r2SCAN+SOC predicts that Ge3Te4 (space group C2/m) has a density of states N(E) averaged over approximately E_F ± 0.2 eV of 0.384 states/eV per atom.
HSE12s gives a (100) slab of BaPt₂Zn₂ (space group I4/mmm, #139) (thickness t = 4.3 Å) a density of states N(E) averaged over approximately E_F ± 0.2 eV of 0.442 states/eV per atom.
DFT (r2SCAN) gives a (100) film of BaPdInSn₂ (≈10-Å-thick layer, indices in the ordered crystal's lattice basis) a density of states N(E) averaged over approximately E_F ± 0.2 eV of 0.551 states/eV per atom.
DFT (r2SCAN) predicts that a (101) slab of Nb₅W₄Al (space group P4/mmm, #123) (thickness t = 6.4 Å) has a density of states N(E) averaged over approximately E_F ± 0.2 eV of 0.974 states/eV per atom.
DFT (PBEsol) gives the (100) surface of Hf3RhCo2 (space group Cmmm) (4.5 Å film) a density of states N(E) averaged over approximately E_F ± 0.2 eV of 0.833 states/eV per atom.
vdW-DF predicts that the (100) surface of alpha-Sr2VO4 (space group I4/mmm) (9.4 Å film) has a density of states N(E) averaged over approximately E_F ± 0.2 eV of 0.221 states/eV per atom, a spin polarization around the Fermi energy of 86.91 % and a maximum spin magnetic moment on a single atom of 1.149 Bohr magnetons.
DFT (r2SCAN) predicts that a (010) film of ScZrZn₂ (around 14 Å thick, {110} surface in the parent cubic setting) has a density of states N(E) averaged over approximately E_F ± 0.2 eV of 0.812 states/eV per atom.
DFT-LDA gives a (001) slab of Cr₂Rh₃Pt₄ (space group C2/m, #12) (thickness t = 22.9 Å) (remark: not the ground state) a density of states N(E) averaged over approximately E_F ± 0.2 eV of 1.446 states/eV per atom, a spin polarization around the Fermi energy of 22.36 % and a maximum spin magnetic moment on a single atom of 2.461 Bohr magnetons.
DFT (PBEsol) gives Ti5In4 (space group I4/mmm) a density of states N(E) averaged over approximately E_F ± 0.2 eV of 0.833 states/eV per atom.
DFT (PBEsol) gives a (10-10) slab of YbAgBi (space group P6₃mc, #186) (thickness t = 8.3 Å) (remark: doubtful: the average over energy may be far from the value at the Fermi level itself, and can even change the other way) a density of states N(E) averaged over approximately E_F ± 0.2 eV of 3.997 states/eV per atom.
SOGGA predicts that a (110) slab of La₄Pd₂Sn₅ (space group C2/m, #12) (thickness t = 4.3 Å) has a density of states N(E) averaged over approximately E_F ± 0.2 eV of 0.931 states/eV per atom.
DFT-LDA gives a (11-20) slab of Cr₂AlC (chromium aluminum carbide) (space group R-3m, #166) (thickness t = 8.4 Å) a density of states N(E) averaged over approximately E_F ± 0.2 eV of 0.794 states/eV per atom, a spin polarization around the Fermi energy of 18.32 % and a maximum spin magnetic moment on a single atom of 2.772 Bohr magnetons.
HISS gives a (11-20) slab of Ru₄RhNi (space group P3m1, #156) (thickness t = 8.0 Å) a density of states N(E) averaged over approximately E_F ± 0.2 eV of 0.774 states/eV per atom.
r2SCAN+SOC gives a (110) slab of Mg₄ZrAg₅ (space group P4/mmm, #123) (thickness t = 6.8 Å) (remark: doubtful) a density of states N(E) averaged over approximately E_F ± 0.2 eV of 0.480 states/eV per atom.
DFT (r2SCAN) gives a (001) slab of Ca₂Pd₂In₃ (space group C2/m, #12) (thickness t = 13.6 Å) a density of states N(E) averaged over approximately E_F ± 0.2 eV of 0.616 states/eV per atom.
DFT (PBEsol) gives a (100) slab of RuAl₈ (space group I4/mmm, #139) (thickness t = 12.6 Å) a density of states N(E) averaged over approximately E_F ± 0.2 eV of 0.423 states/eV per atom.